Simulation summary

Within HSE06 on r²SCAN+rVV10 geometries, antipolar orthorhombic (Pbca) HfO2 with La on 12.5% of the cation sites and compensating vacancies on 3.12% of the O sites, with the dopants filling adjacent cation planes in turn, normal to the polar phase's a axis (Hf28La4O62 supercell, cell shape and volume relaxed to zero stress) (remark: not checked against measurements) is found to have a calculated band-gap energy (counting any defect levels) of 5.62 eV.